Simulation summary

langasite-type Sr₃Fe₃NbSi₂O₁₄ by harmonic phonons in HSE06 (as a correction to r2SCAN's, with PBEsol+U's Born charges) => average vibrational frequency calculated with the HSE06 hybrid functional 386 1/cm, ZPE (HSE06) 71.9 meV atom⁻¹, wavenumber of the softest cell-doubling phonon with the HSE06 hybrid functional (negative when imaginary) 52 1/cm, highest phonon wavenumber from the HSE06 hybrid functional 1029 1/cm, per-axis RMS thermal displacement of Sr atoms at 0 K from HSE06 0.043 angstrom, ⟨F⟩_Sr (HSE06) 98 N/m